First-principles data

We ran BEEF-vdW on orthorhombic Cs4Br3I [Cmmm, orthorhombic] and found that its cell volume per atom is 54.6 Å3/atom. When cubic titanium ruthenium germanide (TiRu2Ge) [Fm-3m, cubic] (under +3.6% shear between [110] and [001]) is calculated with OFR2, the N(E) within ~0.2 eV of EF is 0.056 states/eV per atom, the strain energy Es is 7.025 meV atom⁻¹ and the τ is 4.445 GPa. We ran DFT-PBEsol on tetragonal MgAl4 intermetallic [I4/m, tetragonal] and found that its ρλ along the c-axis is 6.108 10⁻¹⁶ Ω m². When Au2Al2SSe3 [C2] is calculated with TASK, the electron effective mass is 0.56 m_0. When monoclinic InAl3N3As [Pm, monoclinic] (at p = 4 GPa) is calculated with PET-OMAD-S (machine-learned potential), the cell volume per atom is 13.6 Å3/atom. We ran r2SCANh on MgScNO [P4/mmm] (at 12 GPa) and found that its calculated minimum direct band gap is 1.874 eV. When monoclinic titanium tin selenide (TiSn2Se6) [C2/m, monoclinic] (-2% isotropic strain within the (001) plane) is calculated with r2SCAN+rVV10 (remark: without LO-TO splitting), the maximum zone-center phonon frequency (no LO-TO splitting) is 277 cm-1. We ran DFT (LDA) on Sc3Pd2Mg [P4/mmm] (remark: doubtful: it includes the strain energy of another functional's geometry) and found that its formation energy per atom is -0.61 eV atom⁻¹. When orthorhombic IrRhIn2 intermetallic [Pmmm, orthorhombic] is calculated with PET-MAD-S 1.6 (machine-learned potential) (remark: doubtful: it relaxed to a cell whose proportions differ from the given one's by over 8%), the min. optical phonon freq. at Γ (imag. as negative) is 100.6 cm-1. We ran DFT-PBEsol on orthorhombic gallium aluminum antimonide (Ga2AlSb3) [F222, orthorhombic] and found that its calculated band-gap energy is 0.00 eV. We ran DFT-HSE06 on Ca2HfTiSb4 [P2/m] and found that its cell volume per atom is 27.1 Å3/atom. When tetragonal RhPtAl2 intermetallic [P4/mmm, tetragonal] is calculated with DFT-r2SCAN, the N(E) within ~0.2 eV of EF is 0.248 states/eV per atom, the mean carrier speed at the Fermi energy is 9.007 10⁵ m/s, the Hill shear modulus is 90.40 GPa, the Young's modulus E in the Hill approximation is 237.3 GPa, the free-carrier plasma energy averaged over all directions is 6.802 eV and the in-plane Drude plasma frequency is 5.177 eV. When YLu3C2F4 [Cm] is calculated with DFT-r2SCAN, the formation energy per atom is -2.65 eV atom⁻¹. When monoclinic Sr4SeS5 [Cm, monoclinic] is calculated with OFR2, the formation energy per atom is -1.72 eV atom⁻¹. When cubic SnS2 (stannic sulfide) [Fd-3m, cubic] is calculated with DFT-HSE06, the cell volume per atom is 23.6 Å3/atom. When GaAl5N4P2 [P3m1] (at 4.5 GPa) is calculated with DFT-PBEsol, the calculated band-gap energy is 0.00 eV.